We ran DFT (r2SCAN) on Zr2Co in I4/mcm, no. 140 and found that its first-neighbor distance r(Zr–Co) is 2.72 angstrom.